Simulation summary

compound, system, functional, remark, intrinsic coercive field from the path's steepest slope (forward) [MV/cm], intrinsic coercive field from the path's steepest slope (backward) [MV/cm]
"cation–anion codoped Pca2₁ ZrO₂ (Ta on 12.5% of cation sites, N on 6.25% of anion sites)", "no applied stress, one quasirandom Zr₂₈Ta₄O₆₀N₄ supercell, single-domain homogeneous reversal by way of the T phase (P4_2/nmc)", r²SCAN+rVV10, this method missed its lab check; real films switch at far lower fields, 8.5, 12.0
Sn-alloyed polar Pca2₁ ZrO₂ with Sn on 3.12% of cation sites, "no applied stress, one quasirandom Zr₃₁SnO₆₄ supercell, single-domain homogeneous reversal by way of the T phase (P4_2/nmc)", r²SCAN+rVV10, this method missed its lab check; real films switch at far lower fields, 11.0, 10.3
polar Pca2₁ Hf₀.₅Zr₀.₅O₂ containing Ca on 3.12% of cation sites together with compensating O-site vacancies on 1.56% of O sites, "(001) thin film, in-plane biaxial strain 0%, one Zr₁₆Hf₁₅CaO₆₃ quasirandom supercell, homogeneous ferroelectric switching with the path passing through the tetragonal polymorph", DFT-LDA, the same calculation in r2SCAN+rVV10 missed its lab check; real films switch at far lower fields, 9.7, 8.2
Ti-alloyed polar Pca2₁ HfO₂ with Ti on 6.25% of cation sites, "(111) film, 0% biaxial strain, Hf₃₀Ti₂O₆₄ SQS cell, homogeneous polarization switching with polar and spacer layers interchanged", r²SCAN+rVV10, this method missed its lab check; real films switch at far lower fields, 12.4, 12.4
boron-doped wurtzite Al₀.₇₅Sc₀.₂₅N (8.33% of cation sites), "stress-free, one Al₃₂Sc₁₂B₄N₄₈ SQS, homogeneous ferroelectric reversal along the path through the layered-hexagonal nonpolar reference", r²SCAN+rVV10, this method missed its lab check; real films switch at far lower fields, 21.3, 23.8
polar Pca2₁ Hf₀.₅Zr₀.₅O₂ containing Ga on 6.25% of cation sites together with compensating O-site vacancies on 1.56% of O sites, "(001) film, -2% biaxial strain, Hf₁₅Zr₁₅Ga₂O₆₃ SQS cell, homogeneous polarization switching with polar and spacer layers interchanged", DFT-LDA, the same calculation in r2SCAN+rVV10 missed its lab check; real films switch at far lower fields, 8.2, 5.8
"Y,Sc-codoped polar orthorhombic (Pca2_1) ZrO₂ with Y on 3.12% and Sc on 3.12% of the cation sites and compensating vacancies on 1.56% of the O sites", "zero stress, single Zr₃₀YScO₆₃ SQS cell, homogeneous polarization switching with polar and spacer layers interchanged", r²SCAN+rVV10, this method missed its lab check; real films switch at far lower fields, 8.3, 6.0
polar orthorhombic (Pca21) Hf0.5Zr0.5O2 with Sc on 12.5% of the cation sites and compensating vacancies on 3.12% of the O sites, "stress-free, one quasi-random Hf14Zr14Sc4O62 cell, uniform polarization reversal through the tetragonal structure", DFT-LDA, the same calculation in r2SCAN+rVV10 missed its lab check; real films switch at far lower fields, 7.3, 4.9
Sn-alloyed polar Pca2₁ HfO₂ with Sn on 12.5% of cation sites, "zero stress, single Hf₂₈Sn₄O₆₄ SQS cell, homogeneous polarization switching with polar and spacer layers interchanged", r2SCAN meta-GGA, the same calculation in r2SCAN+rVV10 missed its lab check; real films switch at far lower fields, 17.3, 18.8
gadolinium-doped wurtzite GaN (8.33% of cation sites), "+2% biaxially strained (0001) film, disorder represented by a single Ga₄₄Gd₄N₄₈ SQS, concerted polarization flip through the flat-layered hexagonal structure", DFT-LDA, the same calculation in r2SCAN+rVV10 missed its lab check; real films switch at far lower fields, 34.8, 34.7
polar Pca2₁ Hf₀.₅Zr₀.₅O₂ containing Er on 6.25% of cation sites together with compensating O-site vacancies on 1.56% of O sites, "no applied stress, one quasirandom Hf₁₅Zr₁₅Er₂O₆₃ supercell, single-domain homogeneous reversal by way of the T phase (P4_2/nmc)", DFT-LDA, the same calculation in r2SCAN+rVV10 missed its lab check; real films switch at far lower fields, 9.6, 8.4
lutetium-doped wurtzite Al₀.₇₅Sc₀.₂₅N (2.08% of cation sites), "stress-free, one Al₃₅Sc₁₂LuN₄₈ SQS, homogeneous ferroelectric reversal along the path through the layered-hexagonal nonpolar reference", r2SCAN meta-GGA, the same calculation in r2SCAN+rVV10 missed its lab check; real films switch at far lower fields, 18.4, 17.5